Simulation summary

When an Ag interstitial defect in hexagonal CdS is calculated with HSE06 hybrid DFT, the Ag–S nearest-neighbour bond length for charge +1 is 2.65 Å.